Compound  Case  Theory  Remark  Bader charge on the attacked Si atom [e]  Atoms-in-molecules (AIM) net charge of the leaving hydrogen [e]
amorphous Si₄₆N₃₂C₂₆H₂₈ (SiCN:H, [H] = 21 at.%)  reaction Si-H + HCl → Si-Cl + H2 of one molecule with one Si-H bond, at one 1.5 Å bond picked as typical, with the attacked Si bonded to H at 1.50, C at 1.78, C at 1.82 and C at 1.97 Å, and the leaving H to 1 Si, before the molecule comes  r2SCAN+rVV10  the glass is a bond-switching model  2.76  -0.67